DFT results

According to PBEsol + SOC, TaW (Cmmm) has a ⟨v_F²⟩^(1/2) of 0.69 ×10⁶ m/s, a ħω_ln of 16 meV, a root-mean-square phonon energy ħω_2 weighted by electron–phonon coupling of 18 meV, an Eliashberg function moment 2∫ω α²F(ω) dω of 120 meV², a phonon energy at which the cumulative electron-phonon coupling λ(ω) reaches half its total of 17 meV and a maximum phonon energy of 26 meV. At the PBEsol + SOC level, BaAu5 (P6/mmm, #191) shows a ⟨v_F²⟩^(1/2) of 0.60 ×10⁶ m/s, a ħω_ln of 7.4 meV, a root-mean-square phonon energy ħω_2 weighted by electron–phonon coupling of 8.9 meV, an Eliashberg function moment 2∫ω α²F(ω) dω of 37 meV², a phonon energy at which the cumulative electron-phonon coupling λ(ω) reaches half its total of 6.8 meV and a maximum phonon energy of 22 meV. According to r²SCAN, Ca2Zn6Ge3 (P-62m, #189) has a ⟨v_F²⟩^(1/2) of 0.60 ×10⁶ m/s, a ħω_ln of 12 meV, a root-mean-square phonon energy ħω_2 weighted by electron–phonon coupling of 15 meV, an Eliashberg function moment 2∫ω α²F(ω) dω of 97 meV², a phonon energy at which the cumulative electron-phonon coupling λ(ω) reaches half its total of 10 meV and a maximum phonon energy of 31 meV. At the r²SCAN level, Y2Cu2Te (P-6m2) shows a ⟨v_F²⟩^(1/2) of 0.39 ×10⁶ m/s, a ħω_ln of 9.9 meV, a root-mean-square phonon energy ħω_2 weighted by electron–phonon coupling of 13 meV, an Eliashberg function moment 2∫ω α²F(ω) dω of 74 meV², a phonon energy at which the cumulative electron-phonon coupling λ(ω) reaches half its total of 11 meV and a maximum phonon energy of 31 meV. At the r²SCAN level, Nd5Sb3 (P63/mcm, #193) shows a ⟨v_F²⟩^(1/2) of 0.32 ×10⁶ m/s, a ħω_ln of 11 meV, a root-mean-square phonon energy ħω_2 weighted by electron–phonon coupling of 12 meV, an Eliashberg function moment 2∫ω α²F(ω) dω of 60 meV², a phonon energy at which the cumulative electron-phonon coupling λ(ω) reaches half its total of 10 meV and a maximum phonon energy of 20 meV. At the r²SCAN level, bcc Nb shows a ⟨v_F²⟩^(1/2) of 0.65 ×10⁶ m/s, a ħω_ln of 11 meV, a root-mean-square phonon energy ħω_2 weighted by electron–phonon coupling of 15 meV, an Eliashberg function moment 2∫ω α²F(ω) dω of 370 meV², a phonon energy at which the cumulative electron-phonon coupling λ(ω) reaches half its total of 15 meV and a maximum phonon energy of 27 meV. According to r²SCAN, ErZn2 (Imma, #74) has a ⟨v_F²⟩^(1/2) of 0.55 ×10⁶ m/s, a ħω_ln of 11 meV, a root-mean-square phonon energy ħω_2 weighted by electron–phonon coupling of 13 meV, an Eliashberg function moment 2∫ω α²F(ω) dω of 76 meV², a phonon energy at which the cumulative electron-phonon coupling λ(ω) reaches half its total of 12 meV and a maximum phonon energy of 26 meV. At the r²SCAN level, Mo2Zn9Ga3 (P-3m1) shows a ⟨v_F²⟩^(1/2) of 0.66 ×10⁶ m/s, a ħω_ln of 16 meV, a root-mean-square phonon energy ħω_2 weighted by electron–phonon coupling of 19 meV, an Eliashberg function moment 2∫ω α²F(ω) dω of 140 meV², a phonon energy at which the cumulative electron-phonon coupling λ(ω) reaches half its total of 17 meV and a maximum phonon energy of 37 meV. At the GGA-PBEsol level, Ti2S (Pnnm, #58) shows a ⟨v_F²⟩^(1/2) of 0.20 ×10⁶ m/s, a ħω_ln of 26 meV, a root-mean-square phonon energy ħω_2 weighted by electron–phonon coupling of 30 meV, an Eliashberg function moment 2∫ω α²F(ω) dω of 310 meV², a phonon energy at which the cumulative electron-phonon coupling λ(ω) reaches half its total of 27 meV and a maximum phonon energy of 53 meV. According to r²SCAN, BiCu3Se4 (I-42m, #121) has a ⟨v_F²⟩^(1/2) of 0.34 ×10⁶ m/s, a ħω_ln of 8.8 meV, a root-mean-square phonon energy ħω_2 weighted by electron–phonon coupling of 13 meV, an Eliashberg function moment 2∫ω α²F(ω) dω of 70 meV², a phonon energy at which the cumulative electron-phonon coupling λ(ω) reaches half its total of 7.8 meV and a maximum phonon energy of 26 meV. According to r²SCAN, Ta5Al3C (P63/mcm) has a ⟨v_F²⟩^(1/2) of 0.41 ×10⁶ m/s, a ħω_ln of 16 meV, a root-mean-square phonon energy ħω_2 weighted by electron–phonon coupling of 25 meV, an Eliashberg function moment 2∫ω α²F(ω) dω of 230 meV², a phonon energy at which the cumulative electron-phonon coupling λ(ω) reaches half its total of 14 meV and a maximum phonon energy of 90 meV. At the r²SCAN level, SmIrIn2 (Cmcm) shows a ⟨v_F²⟩^(1/2) of 0.51 ×10⁶ m/s, a ħω_ln of 9.4 meV, a root-mean-square phonon energy ħω_2 weighted by electron–phonon coupling of 11 meV, an Eliashberg function moment 2∫ω α²F(ω) dω of 63 meV², a phonon energy at which the cumulative electron-phonon coupling λ(ω) reaches half its total of 9.5 meV and a maximum phonon energy of 21 meV. According to PBEsol + SOC, Sn5Te6 (R-3m) has a ⟨v_F²⟩^(1/2) of 0.49 ×10⁶ m/s, a ħω_ln of 7.4 meV, a root-mean-square phonon energy ħω_2 weighted by electron–phonon coupling of 9.5 meV, an Eliashberg function moment 2∫ω α²F(ω) dω of 45 meV², a phonon energy at which the cumulative electron-phonon coupling λ(ω) reaches half its total of 8.0 meV and a maximum phonon energy of 19 meV. At the r²SCAN level, Ba4Bi3 (I-43d, #220) shows a ⟨v_F²⟩^(1/2) of 0.19 ×10⁶ m/s, a ħω_ln of 6.2 meV, a root-mean-square phonon energy ħω_2 weighted by electron–phonon coupling of 7.2 meV, an Eliashberg function moment 2∫ω α²F(ω) dω of 22 meV², a phonon energy at which the cumulative electron-phonon coupling λ(ω) reaches half its total of 6.4 meV and a maximum phonon energy of 12 meV. According to r²SCAN, Nb2GaC MAX phase has a ⟨v_F²⟩^(1/2) of 0.51 ×10⁶ m/s, a ħω_ln of 23 meV, a root-mean-square phonon energy ħω_2 weighted by electron–phonon coupling of 33 meV, an Eliashberg function moment 2∫ω α²F(ω) dω of 480 meV², a phonon energy at which the cumulative electron-phonon coupling λ(ω) reaches half its total of 22 meV and a maximum phonon energy of 78 meV. According to r²SCAN, La3MgO (Pm-3m, #221) has a ⟨v_F²⟩^(1/2) of 0.53 ×10⁶ m/s, a ħω_ln of 12 meV, a root-mean-square phonon energy ħω_2 weighted by electron–phonon coupling of 16 meV, an Eliashberg function moment 2∫ω α²F(ω) dω of 110 meV², a phonon energy at which the cumulative electron-phonon coupling λ(ω) reaches half its total of 10 meV and a maximum phonon energy of 42 meV. At the r²SCAN level, Ca4PtGa3 (Pmm2, #25) shows a ⟨v_F²⟩^(1/2) of 0.46 ×10⁶ m/s, a ħω_ln of 11 meV, a root-mean-square phonon energy ħω_2 weighted by electron–phonon coupling of 14 meV, an Eliashberg function moment 2∫ω α²F(ω) dω of 76 meV², a phonon energy at which the cumulative electron-phonon coupling λ(ω) reaches half its total of 11 meV and a maximum phonon energy of 28 meV. According to PBEsol + SOC, Y2RuIrIn (Imm2, #44) has a ⟨v_F²⟩^(1/2) of 0.35 ×10⁶ m/s, a ħω_ln of 13 meV, a root-mean-square phonon energy ħω_2 weighted by electron–phonon coupling of 15 meV, an Eliashberg function moment 2∫ω α²F(ω) dω of 99 meV², a phonon energy at which the cumulative electron-phonon coupling λ(ω) reaches half its total of 14 meV and a maximum phonon energy of 27 meV. According to r²SCAN, Ba3Ge5 (Cmcm, #63) has a ⟨v_F²⟩^(1/2) of 0.36 ×10⁶ m/s, a ħω_ln of 13 meV, a root-mean-square phonon energy ħω_2 weighted by electron–phonon coupling of 14 meV, an Eliashberg function moment 2∫ω α²F(ω) dω of 100 meV², a phonon energy at which the cumulative electron-phonon coupling λ(ω) reaches half its total of 12 meV and a maximum phonon energy of 29 meV. At the r²SCAN level, 1T-NiTe2 (P-3m1) shows a ⟨v_F²⟩^(1/2) of 0.63 ×10⁶ m/s, a ħω_ln of 10 meV, a root-mean-square phonon energy ħω_2 weighted by electron–phonon coupling of 13 meV, an Eliashberg function moment 2∫ω α²F(ω) dω of 81 meV², a phonon energy at which the cumulative electron-phonon coupling λ(ω) reaches half its total of 11 meV and a maximum phonon energy of 28 meV. At the r²SCAN level, In (I4/mmm) shows a ⟨v_F²⟩^(1/2) of 1.69 ×10⁶ m/s, a ħω_ln of 5.0 meV, a root-mean-square phonon energy ħω_2 weighted by electron–phonon coupling of 6.8 meV, an Eliashberg function moment 2∫ω α²F(ω) dω of 52 meV², a phonon energy at which the cumulative electron-phonon coupling λ(ω) reaches half its total of 5.0 meV and a maximum phonon energy of 14 meV. According to r²SCAN, Y5Ru2 (C2/c, #15) has a ⟨v_F²⟩^(1/2) of 0.21 ×10⁶ m/s, a ħω_ln of 11 meV, a root-mean-square phonon energy ħω_2 weighted by electron–phonon coupling of 13 meV, an Eliashberg function moment 2∫ω α²F(ω) dω of 80 meV², a phonon energy at which the cumulative electron-phonon coupling λ(ω) reaches half its total of 11 meV and a maximum phonon energy of 24 meV. According to r²SCAN, LaRhAl4Si2 (P4/mmm, #123) has a ⟨v_F²⟩^(1/2) of 0.57 ×10⁶ m/s, a ħω_ln of 19 meV, a root-mean-square phonon energy ħω_2 weighted by electron–phonon coupling of 26 meV, an Eliashberg function moment 2∫ω α²F(ω) dω of 300 meV², a phonon energy at which the cumulative electron-phonon coupling λ(ω) reaches half its total of 19 meV and a maximum phonon energy of 56 meV. According to r²SCAN, Zr5Si3N (P63/mcm, #193) has a ⟨v_F²⟩^(1/2) of 0.38 ×10⁶ m/s, a ħω_ln of 14 meV, a root-mean-square phonon energy ħω_2 weighted by electron–phonon coupling of 21 meV, an Eliashberg function moment 2∫ω α²F(ω) dω of 210 meV², a phonon energy at which the cumulative electron-phonon coupling λ(ω) reaches half its total of 15 meV and a maximum phonon energy of 72 meV.